Computed values

Task: estimate the DFT-r2SCAN result for B2CoIr5Mg2 (#127).
Answer: dν/dP of the highest-wavenumber mode 4.4 cm-1/GPa, Grüneisen parameter of the highest-frequency mode 1.78, minimum mode Grüneisen parameter for frequencies at or above 50 cm-1 0.9 and bulk modulus (K) 237 GPa